First-principles data

When AlTlNAs (R3m) is calculated with DFT (r2SCAN), the atomic volume is 19.0 Å³/atom.
When BiSn3SbSe6 (P312) is calculated with HSEsol+SOC, the atomic volume is 28.2 Å³/atom.